r²SCAN predicts that SrAgGe2O6 in C2/c has an E_form of -1.75 eV/atom.
r2SCAN+rVV10 gives Sr2BiS4 in Pbam an E_form of -1.50 eV/atom.
r²SCAN predicts that Ag3SF in P2_1/c has an E_form of -0.55 eV/atom.
r²SCAN predicts that La3Pt2Sn4 in C2/m has an E_form of -0.99 eV/atom.
r²SCAN predicts that Ca2Rh3PdSn4 in P-4m2 has an E_form of -0.65 eV/atom.
r2SCAN+U predicts that Co2F5 in Cc has an E_form of -2.17 eV/atom.
r²SCAN predicts that VMn2Co in Fm-3m has an E_form of -0.19 eV/atom.
r²SCAN predicts that La2Ir7 in R-3m has an E_form of -0.50 eV/atom.
r²SCAN gives Rb2Au(HF2)F4 in I4/mmm an E_form of -2.09 eV/atom.
r²SCAN predicts that CaCu2F11 in I4/mcm has an E_form of -1.74 eV/atom.
r²SCAN gives MoPd2Au in R3m an E_form of -0.05 eV/atom.
r²SCAN gives Pt5Cu4Zn in P4/mmm an E_form of -0.26 eV/atom.
r2SCAN+U gives CeMgInCl6 in P-31c an E_form of -2.09 eV/atom.
r²SCAN gives K3ScGe2O7 in P6_3/mmc an E_form of -2.32 eV/atom.
r²SCAN gives Sc3AlN in Pm-3m an E_form of -1.20 eV/atom.
r2SCAN+rVV10 gives La3RhTe2 in I4/mmm an E_form of -1.43 eV/atom.